First-principles data

Calculations on AlB2-type B₂Hf in P6/mmm with hybrid DFT (HSE06) yield an average DOS within approximately ±0.4 eV of the Fermi level of 0.087 states/eV per atom.
With AM05, we obtain for a neutral Nb vacancy in Ga₆NbTi in P4/mmm (cell size N_atoms = 32) an average DOS within approximately ±0.4 eV of the Fermi level of 0.302 states/eV per atom.
With SOGGA, we obtain for KMo₆S₈ in R-3 an average DOS within approximately ±0.4 eV of the Fermi level of 0.542 states/eV per atom.
With DFT (PBEsol), we obtain for Ga₃LaRh in I4mm an average DOS within approximately ±0.4 eV of the Fermi level of 0.575 states/eV per atom.
When CoFe (Pm-3m) is measured, the ordered moment is 3.05 μB (ordered CsCl type, for Fe, approximate). Calculations on B2 CoFe with vdW-DF2 yield an average DOS within approximately ±0.4 eV of the Fermi level of 0.978 states/eV per atom, a spin polarisation in the vicinity of the Fermi level of -68.58 % and a largest atomic spin magnetic moment of 2.753 μ_B.
Calculations on Cd substituting for Ag in Pd2Au5Ag in Pbam (1 in 4) with DFT (r2SCAN) yield an average DOS within approximately ±0.4 eV of the Fermi level of 0.298 states/eV per atom.
Calculations on Ag₂Ca₃Zn₇ in R-3m with DFT (PBEsol) yield an average DOS within approximately ±0.4 eV of the Fermi level of 0.467 states/eV per atom.
Calculations on Ta replacing Nb (site 1 of 2) in Mo₄Nb₃Ti in Pmmm (1 out of 12) with r2SCAN+SOC yield an average DOS within approximately ±0.4 eV of the Fermi level of 0.939 states/eV per atom.
Calculations on a neutral Ni-on-Zn antisite (14-fold site) in NiPdZn₅ in P4/mmm (cell size N_atoms = 28) with DFT (PBEsol) yield an average DOS within approximately ±0.4 eV of the Fermi level of 0.384 states/eV per atom.
With DFT (PBEsol), we obtain for Bi replacing Ti (site 2 of 2) in Al₃Ti in I4/mmm (25% Bi substitution) an average DOS within approximately ±0.4 eV of the Fermi level of 0.380 states/eV per atom.
Calculations on Si₃Sn in P3m1 with DFT (PBEsol) yield an average DOS within approximately ±0.4 eV of the Fermi level of 0.135 states/eV per atom.
With r2SCAN+SOC, we obtain for Cu₄Ga₃PtY₂ in P-4m2 an average DOS within approximately ±0.4 eV of the Fermi level of 0.492 states/eV per atom.
With DFT (PBEsol), we obtain for a neutral Cu vacancy (next to 3 As) in AsCa₂Cu₂Sb in P-6m2 (cell size N_atoms = 24) an average DOS within approximately ±0.4 eV of the Fermi level of 0.160 states/eV per atom.
With DFT (r2SCAN), we obtain for a neutral Rh-on-Pt antisite in Rh5Pt in P-62m (36-atom cell) an average DOS within approximately ±0.4 eV of the Fermi level of 1.688 states/eV per atom.
With DFT (PBEsol), we obtain for P replacing N (next to 3 Mg and 3 Ta) in Mg₄MnN₈Ta₃ in R-3m (1 out of 16) an average DOS within approximately ±0.4 eV of the Fermi level of 0.317 states/eV per atom.
Calculations on In replacing Si in CuSc₃Si₂Zn₃ in P31m (1 out of 6) with r2SCAN+rVV10+SOC yield an average DOS within approximately ±0.4 eV of the Fermi level of 0.303 states/eV per atom.
Calculations on a neutral Si vacancy (site 2 of 4) in CGeSi₂ in Pmc2₁ (cell size N_atoms = 32) with DFT (PBEsol) yield an average DOS within approximately ±0.4 eV of the Fermi level of 0.188 states/eV per atom.
With DFT (r2SCAN), we obtain for La substituting for Ba in BaMgAu2Al2 in P-3m1 (1 in 9) an average DOS within approximately ±0.4 eV of the Fermi level of 0.413 states/eV per atom.
With vdW-DF3-opt2, we obtain for Zr3TaN2 in Cmcm an average DOS within approximately ±0.4 eV of the Fermi level of 0.459 states/eV per atom.
Calculations on a neutral Ir vacancy (next to 12 Ir) in Ir₇Nb in Fm-3m (cell size N_atoms = 32) with OFR2 yield an average DOS within approximately ±0.4 eV of the Fermi level of 0.776 states/eV per atom.
With r2SCAN+rVV10, we obtain for Y replacing Ca (next to 10 Ag and 8 Zn) in Ag₅Ca₂Zn₅ in Pmmm (1 out of 4) an average DOS within approximately ±0.4 eV of the Fermi level of 0.429 states/eV per atom.
Calculations on AgCuPd₄ in P-1 with DFT (PBEsol) yield an average DOS within approximately ±0.4 eV of the Fermi level of 1.291 states/eV per atom.
With DFT (PBEsol), we obtain for W replacing Pu in AlCoPu in P-62m (1 out of 9) (remark: doubtful) an average DOS within approximately ±0.4 eV of the Fermi level of 1.895 states/eV per atom, a spin polarisation in the vicinity of the Fermi level of 62.76 %, a total spin moment ms of the cell of 35.08 μ_B and a largest atomic spin magnetic moment of 4.527 μ_B.
With HSE12s, we obtain for a neutral N vacancy (site 1 of 3) in Al₅As₃BN₃ in P3m1 (cell size N_atoms = 48) an average DOS within approximately ±0.4 eV of the Fermi level of 0.105 states/eV per atom.